crystal	space group	system	theory	result
SrAuGe₃	I4mm, no. 107	-	optB88-vdW	density of states within about 0.2 eV of the Fermi level 0.309 states/eV per atom
Hf₂ZrCN	R3m, no. 160	-	SCAN+rVV10	density of states within about 0.2 eV of the Fermi level 0.622 states/eV per atom
SrZn₃Ag₂	P6/mmm, no. 191	constrained to the SrAu₃Ag₂ lattice	HSE	density of states within about 0.2 eV of the Fermi level 0.406 states/eV per atom
YZrNi₄Ga₂	P6̄m2, no. 187	-	GGA-PBEsol	density of states within about 0.2 eV of the Fermi level 0.676 states/eV per atom; shear modulus (Hill average) 53.68 GPa; Young's modulus (Hill average) 142.0 GPa; elastic constant C11 229.7 GPa; elastic constant C12 118.5 GPa; elastic constant C13 85.40 GPa
TaRu2In	Fm-3m	-	GGA-PBEsol	density of states within about 0.2 eV of the Fermi level 0.161 states/eV per atom; mean Fermi velocity 2.766 10⁵ m/s
HfCoCuAl	Pmm2	on the lattice of TiCoCuAl	WC	density of states within about 0.2 eV of the Fermi level 0.592 states/eV per atom; mean Fermi velocity 4.094 10⁵ m/s
Ta₃Ru₄Cu	Pmmm, no. 47	+1.5% [001] uniaxial strain	r²SCAN	density of states within about 0.2 eV of the Fermi level 0.294 states/eV per atom; energy relative to the unstrained cell 2.615 meV/atom; uniaxial stress, positive in tension 3.830 GPa
Pt2ZrS4Te2	P3m1	on the lattice of Hf2ZrS4Te2	optB88-vdW	density of states within about 0.2 eV of the Fermi level 0.205 states/eV per atom